Simulation summary

Crystal, System, Method, Remark, Result
amorphous 2:3:1 indium-gallium-zinc oxide, "Ga atom (bonded to 4 O at 1.84 to 1.92 Å) (the higher in coupling of 2 such), sample 6, generated by quenching, no defect introduced", DFT-r2SCAN, such values missed their lab check; a learned potential made the glass, C_Q (e²qQ/h) of ⁷¹Ga 22.0 MHz; quadrupolar asymmetry parameter ηQ 0.60
amorphous Ga-Zn oxide (Ga:Zn = 1:2), "Ga atom (bonded to 4 O; 3.29 Å from the defect) at interstitial H (charge +1; as a hydroxyl; nearest metals Zn at 2.5 Å, Ga at 2.5 Å, Zn at 2.6 Å, Zn at 2.9 Å and Zn at 3.1 Å)", DFT-r2SCAN, "such values missed their lab check; a learned potential made the glass; the sign means little, as η is near 1", C_Q (e²qQ/h) of ⁷¹Ga 5.4 MHz; quadrupolar asymmetry parameter ηQ 0.91
amorphous 1:4:1 indium-gallium-zinc oxide, "Ga atom (bonded to 5 O; 3.78 Å from the defect) at an O vacancy (charge +2; the missing O was bonded to 1 In, 1 Ga and 1 Zn; nearest metals Zn at 2.2 Å, In at 2.4 Å, Ga at 2.7 Å, Ga at 3.2 Å and Ga at 3.8 Å)", HSE06 on r²SCAN geometries, "such values missed their lab check; a learned potential made the glass; the sign means little, as η is near 1", C_Q (e²qQ/h) of ⁷¹Ga 11.4 MHz
amorphous Ga2O3 (a-Ga2O3), "Ga atom (bonded to 5 O; 2.67 Å from the defect) at interstitial H (charge -1; as a hydroxyl; nearest metals Ga at 2.4 Å, Ga at 2.6 Å, Ga at 2.6 Å, Ga at 2.7 Å and Ga at 2.8 Å)", DFT-r2SCAN, such values missed their lab check; a learned potential made the glass; metals trap two of the electrons; includes a lasting rearrangement of the glass, C_Q (e²qQ/h) of ⁷¹Ga -24.5 MHz; quadrupolar asymmetry parameter ηQ 0.30
amorphous oxide of In and Ga in the atomic ratio 3:1, "Ga atom (bonded to 4 O; 3.70 Å from the defect) at an O vacancy holding two H (charge +2; as one H on metal and a hydroxyl; the missing O was bonded to 2 In and 2 Ga; nearest metals Ga at 1.8 Å, In at 2.4 Å, Ga at 2.4 Å, In at 2.4 Å and Ga at 3.4 Å)", LAK on r²SCAN geometries, such values missed their lab check; a learned potential made the glass, C_Q (e²qQ/h) of ⁷¹Ga -12.5 MHz
amorphous 10:1:1 indium-gallium-zinc oxide, "Ga atom (bonded to 4 O; 3.90 Å from the defect) at an O vacancy (charge +2; the missing O was bonded to 2 In and 1 Zn; nearest metals In at 2.4 Å, Zn at 2.5 Å, In at 2.6 Å, In at 3.3 Å and In at 3.6 Å)", DFT-r2SCAN, such values missed their lab check; a learned potential made the glass; the structure isn't a minimum in HSE06; includes a lasting rearrangement of the glass, C_Q (e²qQ/h) of ⁷¹Ga 20.2 MHz; quadrupolar asymmetry parameter ηQ 0.21
amorphous oxide of In and Ga in the atomic ratio 1:5, "Ga atom (bonded to 4 O at 1.85 to 1.89 Å) (the 3rd highest in coupling of 3 such), sample 7, generated by quenching, no defect introduced", HSE06 on r²SCAN geometries, such values missed their lab check; a learned potential made the glass, C_Q (e²qQ/h) of ⁷¹Ga 10.1 MHz
amorphous 2:1:3 indium-gallium-zinc oxide, "Ga atom (bonded to 4 O at 1.84 to 1.88 Å), sample 6, generated by quenching, no defect introduced", DFT-r2SCAN, such values missed their lab check; a learned potential made the glass, C_Q (e²qQ/h) of ⁷¹Ga 8.8 MHz; quadrupolar asymmetry parameter ηQ 0.69
amorphous oxide of Ga and Zn in the atomic ratio 5:1, "Ga atom (bonded to 4 O; 3.51 Å from the defect) at an O vacancy (charge 0; the missing O was bonded to 3 Ga; nearest metals Ga at 1.5 Å, Ga at 1.8 Å, Ga at 2.4 Å, Zn at 3.2 Å and Ga at 3.5 Å)", DFT-r2SCAN, "such values missed their lab check; a learned potential made the glass; the sign means little, as η is near 1", C_Q (e²qQ/h) of ⁷¹Ga -21.1 MHz; quadrupolar asymmetry parameter ηQ 0.98
amorphous oxide of In and Ga in the atomic ratio 1:1, "Ga atom (with a share of the trapped electrons; neighbours O at 1.86, 1.89 and 1.95 Å; nearest metal In at 2.95 Å; 1.62 Å from the defect) at an O vacancy (charge 0; the missing O was bonded to 2 In and 1 Ga; nearest metals Ga at 1.6 Å, In at 2.0 Å, In at 2.3 Å, In at 3.6 Å and In at 3.7 Å)", LAK on r²SCAN geometries, such values missed their lab check; a learned potential made the glass, C_Q (e²qQ/h) of ⁷¹Ga -17.9 MHz; quadrupolar asymmetry parameter ηQ 0.64
amorphous oxide of In and Ga in the atomic ratio 2:1, "Ga atom (neighbours O at 1.82, 1.84 and 1.90 Å; H at 1.57 Å; nearest metal In at 3.04 Å; 1.57 Å from the defect) at an O vacancy holding one H (charge +1; as H on metal; the missing O was bonded to 2 In and 2 Ga; nearest metals In at 1.9 Å, Ga at 2.0 Å, In at 2.1 Å, Ga at 2.9 Å and Ga at 3.6 Å)", HSE06 on r²SCAN geometries, such values missed their lab check; a learned potential made the glass; includes a lasting rearrangement of the glass, C_Q (e²qQ/h) of ⁷¹Ga 19.3 MHz; quadrupolar asymmetry parameter ηQ 0.32
amorphous 3:2:1 indium-gallium-zinc oxide, "Ga atom (bonded to 4 O; 3.13 Å from the defect) at an O vacancy with one H 2.9 Å away (charge -1; as H on metal; the missing O was bonded to 1 In, 1 Ga and 2 Zn; the metals nearest to the vacant site are Ga at 1.7 Å, In at 1.9 Å, Zn at 2.2 Å, Zn at 2.3 Å and In at 3.6 Å)", LAK on r²SCAN geometries, "such values missed their lab check; a learned potential made the glass; it may ionize in a larger cell; metals trap two of the electrons, and in HSE06 such forms are almost never as stable as charge +1; the sign means little, as η is near 1", C_Q (e²qQ/h) of ⁷¹Ga 15.5 MHz
amorphous oxide of Ga and Zn in the atomic ratio 1:1, "Ga atom (bonded to 4 O; 3.68 Å from the defect) at an O vacancy (charge +2; the missing O was bonded to 2 Ga and 1 Zn; nearest metals Ga at 2.0 Å, Ga at 2.1 Å, Zn at 2.1 Å, Ga at 2.2 Å and Ga at 3.2 Å)", HSE06 on r²SCAN geometries, such values missed their lab check; a learned potential made the glass; includes a lasting rearrangement of the glass, C_Q (e²qQ/h) of ⁷¹Ga -14.6 MHz
amorphous 5:1:6 indium-gallium-zinc oxide, "Ga atom (bonded to 4 O; 2.80 Å from the defect) at interstitial H (charge -1; as a hydroxyl; nearest metals Zn at 2.3 Å, In at 2.5 Å, Ga at 2.8 Å, In at 3.0 Å and Zn at 3.2 Å)", LAK on r²SCAN geometries, "such values missed their lab check; a learned potential made the glass; it may ionize in a larger cell; metals trap two of the electrons, and in HSE06 such forms are almost never as stable as charge +1; includes a lasting rearrangement of the glass", C_Q (e²qQ/h) of ⁷¹Ga -7.6 MHz
amorphous oxide of Ga and Zn in the atomic ratio 2:1, "Ga atom (bonded to 4 O; 3.73 Å from the defect) at an O vacancy with one H 3.6 Å away (charge -1; as H on metal; the missing O was bonded to 2 Ga and 1 Zn; the metals nearest to the vacant site are Ga at 1.5 Å, Ga at 1.6 Å, Zn at 2.1 Å, Ga at 3.2 Å and Ga at 3.2 Å)", HSE06 on r²SCAN geometries, such values missed their lab check; a learned potential made the glass; metals trap two of the electrons; includes a lasting rearrangement of the glass, C_Q (e²qQ/h) of ⁷¹Ga -15.0 MHz
amorphous oxide of In and Ga in the atomic ratio 1:2, "Ga atom (bonded to 5 O; to 4 O without the defect; 3.46 Å from the defect) at interstitial H (charge +1; as a hydroxyl; nearest metals Ga at 2.3 Å, Ga at 2.7 Å, In at 2.7 Å, Ga at 2.8 Å and Ga at 2.9 Å)", LAK on r²SCAN geometries, such values missed their lab check; a learned potential made the glass; includes a lasting rearrangement of the glass, C_Q (e²qQ/h) of ⁷¹Ga -11.8 MHz
amorphous In-Ga-Zn oxide (In:Ga:Zn = 1:2:1), "Ga atom (bonded to 5 O; 3.64 Å from the defect) at an O vacancy holding one H (charge +1; as H on metal; the missing O was bonded to 1 In and 2 Ga; nearest metals Ga at 1.9 Å, In at 2.1 Å, Ga at 2.4 Å, Zn at 2.8 Å and In at 3.6 Å)", DFT-r2SCAN, such values missed their lab check; a learned potential made the glass, C_Q (e²qQ/h) of ⁷¹Ga -10.9 MHz; quadrupolar asymmetry parameter ηQ 0.51
amorphous 2:1:1 indium-gallium-zinc oxide, "Ga atom (bonded to 4 O; 3.63 Å from the defect) at an O vacancy with one H 2.3 Å away (charge -1; as H on metal; the missing O was bonded to 1 In, 1 Ga and 1 Zn; the metals nearest to the vacant site are Ga at 1.6 Å, In at 1.8 Å, Zn at 2.6 Å, Zn at 2.9 Å and Ga at 3.4 Å)", DFT-r2SCAN, "such values missed their lab check; a learned potential made the glass; metals trap two of the electrons, and in HSE06 such forms are almost never as stable as charge +1", C_Q (e²qQ/h) of ⁷¹Ga -10.5 MHz; quadrupolar asymmetry parameter ηQ 0.31